When bond scission SiHCl3* → SiCl3* + H* on Ru/Si-terminated CsCl-structure RuSi(110) bearing 16.5 Ru per nm² (periodic surface cell of 0.97 square nanometres) is calculated with RPBE//rev-vdW-DF2 (remark: the program warned about an electronic state; an adsorbed state may be short-lived; it may split as it lands; the saddle is mainly another motion than the bond's breaking; the reactant is unbound in this method, so this means little; the top lies below the separated reactants or products), the Ea from the adsorbed reactant is -0.06 eV.
When *CH2C + *O → *CHC + *OH on Rh(100) is calculated with harmonic transition-state theory on r²SCAN+rVV10//rev-vdW-DF2 (remark: the same calculation in rev-vdW-DF2 missed its lab check on barriers), the common logarithm of the rate constant of the forward reaction in s⁻¹ per site, at 200 °C and unit coverages is 4.0, the common logarithm of the rate constant of the forward reaction in s⁻¹ per site, at 300 °C and unit coverages is 5.5, the common logarithm of the rate constant of the forward reaction in s⁻¹ per site, at 400 °C and unit coverages is 6.6 and the common logarithm of the rate constant of the back reaction in s⁻¹ per site, at 300 °C and unit coverages is 3.7.
We ran r²SCAN on PBEsol geometries on randomly placed Ta atoms on Ir sites in Ir in Fm-3m (2.9 per 100 lattice sites) and found that its electronic density of states at the Fermi energy, N(EF) is 0.83 states/(eV atom).
We ran HISS on an S vacancy in the near-interface region of amorphous HfO2 on a single WS2 layer (1.5 Å into the monolayer WS2 from interface 2, total charge +1, reaction: H in the S vacancy → the vacancy + H on a nearby anion) (remark: one path at one site in one model; not checked against measurements) and found that its forward reaction barrier is 1.96 eV.
When an O atom (bonded to 1 In and 2 Zn; 3.74 Å from the defect) at an O vacancy with one H 3.6 Å away (charge -1; as H on metal; the missing O was bonded to 1 In, 2 Ga and 1 Zn; the metals nearest to the vacant site are Ga at 1.3 Å, In at 1.7 Å, Zn at 2.7 Å, Ga at 3.1 Å and Zn at 3.3 Å) in amorphous phase of In-Ga-Zn-O with 2:1:3 cation stoichiometry is calculated with r²SCAN (remark: such values missed their lab check; a learned potential made the glass; metals trap two of the electrons, and in HSE06 such forms are almost never as stable as charge +1), the ¹⁷O quadrupolar coupling constant C_Q is 4.67 MHz and the asymmetry parameter η of the electric field gradient tensor is 0.21.
We ran ωB97M-V/SMD//B3LYP-D4 on hydrolytic Ge–O bond scission of Ge(OH)3-OH by H3O⁺ in aqueous acid (explicit solvation by 3 further H2O, 1 mol dm⁻³ etchant, by an associative mechanism) (remark: this method missed its lab check; the change with temperature is unreliable; probably too high, as the hydronium must stay beside the bond) and found that its maximum Gibbs energy rise from the reactants or any minimum to a later transition state at 80 °C is 57.5 kJ/mol, its log₁₀(k_TST/s⁻¹) per bond (80 °C, [etchant] = 1 M) is 4.4, its maximum Gibbs energy rise from the reactants or any minimum to a later transition state at 160 °C is 74.4 kJ/mol and its log₁₀(k_TST/s⁻¹) per bond (160 °C, [etchant] = 1 M) is 4.0.
When a Ga atom (bonded to 4 O; 3.32 Å from the defect) at an O vacancy holding one H (charge +1; as H on metal; the missing O was bonded to 3 Ga; nearest metals Ga at 1.6 Å, Ga at 2.7 Å, Ga at 3.2 Å, Ga at 3.4 Å and Zn at 3.4 Å) in amorphous Ga-Zn mixed oxide with a molar Ga-to-Zn ratio of 2:1 is calculated with LAK on r²SCAN geometries (remark: such values missed their lab check; a learned potential made the glass), the ⁷¹Ga quadrupole coupling C_Q (eQV_zz/h) is -28.6 MHz.
We ran r²SCAN on a missing O atom paired with substitutional La on the Zr site (v(O)–La(Zr)) in ordered Hf0.5Zr0.5O2 in Pc (-3 charge state, polar o-phase, Hf and Zr ordered on alternate (001) planes, O site with O–Zr = 2.04–2.16 Å (×2) and O–Hf = 2.13 Å (×1)) (remark: such values missed their lab check, which had only other elements) and found that its Zr 3d binding energy shift relative to defect-free bulk in the initial-state approximation (single atom 2.7 Å from the defect centre) is -1.51 eV and its Zr 3d binding energy shift relative to defect-free bulk in the initial-state approximation (single atom 4.0 Å from the defect centre) is -0.75 eV.
We ran ωB97M-V/SMD//B3LYP-D4 on the second saddle point on the path by which F⁻ cleaves the Ge–O bond of the GeO2 model compound Ge(OGeH3)2(OH)-OGeH3 in water (3 further explicit waters, etchant at 1 mol/L, associative path; at this point: 2 H transfers) and found that its Ge-O Wiberg bond order (bond to the leaving group) is 0.75, its IAO partial charge of the central Ge is 1.70 e and its net atomic charge of the leaving O from IAO population analysis is -0.95 e.
We ran RPBE-D3//r²SCAN+rVV10 on BMe3 adsorbed on bare monoclinic HfO2(-111) (adsorbed without dissociation, 0.76/nm²) (remark: not checked against measurements) and found that its adsorption energy E_ads (negative = exothermic) is -0.87 eV.
We ran r²SCAN on an O atom (neighbours Zn at 1.98 Å (which has 4 O), Zn at 2.03 Å (4 O), In at 2.11 Å (3 O), In at 2.34 Å (5 O); 3.35 Å from the defect) at an O vacancy with one H 2.7 Å away (charge 0; as H on metal; the missing O was bonded to 1 In and 2 Zn; the metals nearest to the vacant site are In at 1.7 Å, Zn at 2.2 Å, Zn at 2.5 Å, Zn at 2.6 Å and Zn at 3.1 Å) in amorphous In-Zn oxide (In:Zn = 1:5) (remark: not checked against measurements; a learned potential made the glass; this form is never the stable one in HSE06) and found that its ¹⁷O Fermi contact term is -20.6 MHz, its ¹⁷O hyperfine coupling Axx (smallest-magnitude principal value) is -10.2 MHz, its intermediate-magnitude principal value of the ¹⁷O hyperfine tensor is -10.6 MHz and its largest-magnitude ¹⁷O A-tensor principal component is -41.0 MHz.
When an F atom (bonded to C; F-C 1.32 Å; one of 3 alike) of intact adsorbed hexafluoroacetylacetone (enol) on clean β-Ga2O3(010) slab (areal coverage of 0.73 per square nanometer) is calculated with PBEsol ΔSCF on r²SCAN+rVV10 geometries (remark: not checked against measurements; the surface is metastable, as it has a lower form; at best metastable, as a reacted form is lower; a bond of the surface opens), the core-level F 1s binding-energy shift relative to F bonded to C in gaseous Hhfac, a mean over 3 such atoms is -0.12 eV.
When gaseous SnCl2(OH2) (name: aquadichlorotin) is calculated with binary-encounter-Bethe (BEB) theory on G0W0 levels//ωB97X-D3(BJ) (remark: not checked against measurements), the electron ionization (EI) cross-section peak energy is 66 eV.
When the band of the antisymmetric Si-Cl stretch of Cl bonded to Si (mixed with the skeletal bend at Si bonded to three Cl and O; 3 modes per cell) at the reacting site after the step Hf-O-H* + SiCl4 → Hf-O-SiCl3* + HCl (earlier: HfCl4 binds at O-H and loses Cl as HCl, then H2O replaces the grafted group's Cl with OH, releasing HCl (three times)) on hydroxylated α-cristobalite SiO2(101) (single silanols, 4.9 OH/nm²) (slab model with a cell area of 1.6 nm²) is calculated with PBEsol (remark: such values missed their lab check in r2SCAN+rVV10; another conformer than in r2SCAN+rVV10; the product may have lower forms), the ω_harm (intensity-weighted mean) is 612 1/cm.
When an F atom (bonded to Ta) of intact adsorbed TaF5 on bare Mo(110) (coverage 0.89 per nm²) is calculated with RPBE ΔSCF on r²SCAN+rVV10 geometries (remark: its lab check passed, but had no case like this; partly dissociated, with a bond stretched by over 18%), the EB(F 1s) (EF = 0, calibrated to one experimental line) is 684.63 eV.
When one NO molecule in TiSi2O6 with an amorphous structure (at rest in the deepest energy well of a single cell, centered 2.79 Å from the closest atom of the undisturbed matrix, with a closest contact of 2.64 Å between N and Ti) is calculated with r²SCAN+rVV10 (remark: a learned potential made the glass; the search can miss sites where the gas takes an electron or reacts), the Bader charge q_mol of the molecule is 0.01 e, the fraction of the free-molecule spin retained on the molecule is 0.94, the length of the intramolecular bond (r_intra) is 1.160 Å, the maximum displacement d_max of any glass atom is 0.13 Å and the host strain energy is 0.05 eV.
We ran PBEsol with a finer k-mesh on r²SCAN+rVV10 geometries on a shorted capacitor of polar (Pca21) HfO2 (001) between Ti-ended TiN(111) electrodes (10 cation planes thick, rock-salt TiN strained to fit the film, abrupt single-domain model, polarization counted from cubic fluorite) (remark: the same calculation in HSE06 missed its lab check) and found that its electron injection barrier at the electrode from which the polarization points away is 1.00 eV, its electron barrier height for polarization directed toward the interface is 1.09 eV, its hole Schottky barrier height with polarization pointing away from the interface is 3.38 eV and its p-type Schottky barrier with polarisation pointing towards the interface is 3.30 eV.
We ran r²SCAN+rVV10 on the ligand transfer F* + CH3COCl → Cl* + CH3COF, which hands Cl to a top Li atom (originally bonded to 5 F) on (100) LiF surface (in-plane supercell area: 1.18 nm2) (remark: the saddle may be that of another motion) and found that its Cl-Li separation at the saddle point (bond formed in the reaction) is 2.28 Å, its C-F separation at the saddle point (bond formed in the reaction) is 1.43 Å, its interatomic C-Cl distance in the activated complex (bond cleaved by the reaction) is 2.56 Å, its interatomic F-Li distance in the activated complex (bond cleaved by the reaction) is 3.48 Å and its lower bound on the imaginary frequency of the transition state is 46 1/cm.
When an O vacancy near the interface of nitrided SiO2 on the polar faces of 4H-SiC (0.6 Å into the amorphous SiO2 from interface 2, the C face, (000-1), of 4H-SiC against nitrided SiO2, total charge 0, reaction: Si-C + H2 → Si-H + H-C) is calculated with r²SCAN + transition-state theory with a kT/h prefactor (remark: one path at one site in one model; may include a change elsewhere in the stack; not checked against measurements), the common logarithm of the zero-point-corrected back-reaction rate in s⁻¹ at 125 °C is -15.6 and the common logarithm of the zero-point-corrected back-reaction rate in s⁻¹ at 400 °C is -3.7.
When V_O with added H near the a-HfO2/a-Al2O3 interface (distance from interface 1 into the amorphous Al2O3: 1.9 Å) is calculated with HISS (remark: one site in one model; shallow levels aren't counted; the passivant doesn't stay bonded at the defect), the stable charge state at the a-HfO2 VBM is 3 e and the q at EF = E_CBM of amorphous HfO2 is 1 e.
When the reaction SiF3-OZr(OH)3 + HF + H3O⁺ (aqueous Si–O cleavage, Zr silicate cluster model) (1 M pre-complexed etchant, +3 explicit H2O, associative route) is calculated with r²SCAN-D4/SMD//B3LYP-D4 (remark: this method missed its lab check; includes the metal's uptake of water; the metal may hold too few waters; forms with a further bridge, which can be much lower, were left out), the ΔG(separated reactants → reactant complex) at 25 °C is -57.5 kJ/mol, the first transition-state free energy with respect to infinitely separated reactants (silicon–fluorine bond formation and hydrogen transfer, 25 °C) is -47.0 kJ/mol, the relative free energy ΔG of the adduct IM1 at 25 °C (separated reactants taken as zero) is -75.6 kJ/mol, the Gibbs energy ΔG of transition state 2 (transfer of hydrogen) relative to the infinitely separated reactants at 25 °C is -49.7 kJ/mol, the G_rel of intermediate 2 (adduct, 25 °C, reference: reactants at infinite separation) is -57.3 kJ/mol and the G_rel of the 3rd TS (Si-O bond-forming step, T = 25 °C, zero at separated reactants) is -43.9 kJ/mol.
We ran optB88-vdW on rev-vdW-DF2 geometries on an ordered monolayer of the carboxylic acid C13H26O2 (R-COOH → RCOO* + ½ H2, R = dodecyl) on clean Nb(110) (coverage 4.34 molecules nm⁻², 1 per surface cell) (remark: this kind of calculation missed its lab check; such changes were mostly too negative; noisy by about 0.05 eV; a carboxylate has bent over, and binds through its carbon too) and found that its work-function modification Δϕ due to the coating is -1.16 eV.
We ran r²SCAN on an O atom (bonded to 2 Ga and 1 Zn; 2.89 Å from the defect) at an O vacancy (charge 0; the missing O was bonded to 2 Ga and 1 Zn; nearest metals Ga at 1.5 Å, Ga at 1.7 Å, Ga at 3.5 Å, Ga at 3.6 Å and Zn at 3.6 Å) in amorphous Ga-Zn oxide (Ga:Zn = 1:1) (remark: such values missed their lab check; a learned potential made the glass; includes a lasting rearrangement of the glass) and found that its ¹⁷O quadrupolar coupling constant C_Q is 4.71 MHz and its asymmetry parameter η of the electric field gradient tensor is 0.69.
When rock-salt GaN co-doped with 25 at.% Mg and 8.33 at.% Mo (cation basis) (no applied stress, one SQS realization with cell contents Ga32Mg12Mo4N48) is calculated with LDA (remark: the same calculation in r2SCAN+rVV10 missed its lab check), the relative energy with respect to the wurtzite phase is 370.4 meV per formula unit.
When a free-standing 0.59 nm diameter [001] nanowire of ZrSi2 in Cmcm (6 atoms per repeat, as Zr2Si4, 300 K, current along the wire) is calculated with r²SCAN (remark: not checked against measurements; magnetic here, unlike the bulk, perhaps spuriously), the G_ball (ΔEF = -0.2 eV) is 3.10 G₀, the G_ball (ΔEF = -0.1 eV) is 2.76 G₀, the G_ball (ΔEF = +0.1 eV) is 2.43 G₀ and the G_ball (ΔEF = +0.2 eV) is 1.73 G₀.
We ran ωB97X-D3(BJ) on the bimolecular gas-phase abstraction step GeH3 + NiCl2 → GeH3Cl + NiCl and found that its transition-state entropy at 298 K and 1 bar (relative to the separated reactants, doublet path, step 1 of 2) is -146.5 J/(mol K) and its zero-point contribution to the transition-state enthalpy (relative to the separated reactants, doublet path, step 1 of 2) is 9.6 kJ/mol.
We ran LDA on r²SCAN+rVV10 geometries on a shorted thin-film capacitor of wurtzite-structured Al0.67Sc0.33N(0001) with Ti-terminated TiN(111) as top and bottom electrodes (8 cation planes thick, ordered alloy with zigzag chains of the rarer cation, rock-salt TiN strained to fit the film, abrupt single-domain model, with Pt in place of the metal of the electrode's first plane at its top interface) (remark: not checked against measurements; the electrode is strained by up to 5.6%; an electrode reconstructed; such voltages were far off in lab checks, mostly with the wrong sign) and found that its Vbi at D = 0 (top electron barrier minus bottom) is 0.71 V.
We ran r²SCAN on substitutional Tc on the Si site (Tc(Si)) in β-Si3N4 (total magnetization (μB): 0 for q = -1, 1 for q = -2) (remark: such values missed their lab check) and found that its emission linewidth at 0 K for hole capture by the -2 charge state is 0.53 eV.
When a lone Ni adatom at a step of Au(100) whose edge runs along a close-packed row is calculated with RPBE (remark: the same calculation in r2SCAN+rVV10 missed its lab check on barriers), the activation energy for adatom hopping on the upper terrace is 0.900 eV, the edge-diffusion activation barrier at the lower step edge (hop mechanism) is 0.565 eV, the step-descent barrier by hopping, from the upper step edge is 1.023 eV, the Ehrlich–Schwöbel barrier via hopping (saddle-point energy at the step minus that on the terrace) is 0.094 eV, the push-out barrier for step descent, from the upper edge is 0.123 eV and the ES barrier for descent by exchange, E_saddle(step) − E_saddle(terrace) is -0.806 eV.
We ran PBEsol on r²SCAN+rVV10 geometries on an unsupported (110) slab of rutile TiO2 (space group P42/mnm) containing 6 cation layers (2×1, bare, 1 Ce for Ti per cell (38 Å²), dopants in the middle layers of the film) (remark: not checked against measurements) and found that its solution energy (taking up fluorite CeO2 and giving off rutile TiO2) is 1.934 eV per Ce and its size of the change in the vacuum-level discontinuity caused by doping is 0.42 eV.
We ran HSE06 on substitutional P on the Si site paired with substitutional Al on the Si site (P(Si)–Al(Si)) in sinoite (Si2N2O) (charge -1, spin 1/2, about C1 symmetry, nucleus: N with 2 Si at 1.69 to 1.70 Å and 1 P at 1.89 Å, 1.89 Å from the atom with the most spin) (remark: this charge is never the stable one) and found that its ¹⁴N A-tensor eigenvalue of smallest magnitude is 84.8 MHz, its ¹⁴N principal hyperfine coupling constant (middle by magnitude) is 85.3 MHz, its A(¹⁴N) principal value (largest in magnitude) is 116 MHz and its core polarisation term of the ¹⁴N isotropic HFCC is -8.73 MHz.
When polar orthorhombic (Pca21) Hf0.5Zr0.5O2 with Be on 3.12% of the cation sites and compensating vacancies on 1.56% of the O sites ((111) film at 0% biaxial strain, one quasi-random Zr16Hf15BeO63 cell, uniform polarization reversal through the tetragonal structure) is calculated with r²SCAN (remark: the same calculation in r2SCAN+rVV10 missed its lab check; the tetragonal structure is distorted; real films switch at far lower fields), the intrinsic coercive field from max. dE/dP along the path, forward switching is 12.8 MV/cm and the intrinsic coercive field from the maximum slope of the switching path, backward is 9.6 MV/cm.